DFT results

[r²SCAN] low-density a-InGaZnO4 model with ρ = 5.53 g·cm⁻³, O atom (bonded to 1 In, 1 Ga and 1 Zn; 3.86 Å from the defect) at interstitial H (charge -1; as H on metal; nearest metals Zn at 1.7 Å, In at 1.9 Å, Zn at 3.0 Å, Ga at 3.3 Å and Ga at 3.5 Å) (remark: such values missed their lab check; a learned potential made the glass; usually not the lowest form at this charge): ¹⁷O quadrupolar coupling constant C_Q = 5.15 MHz, quadrupolar asymmetry parameter ηQ = 0.88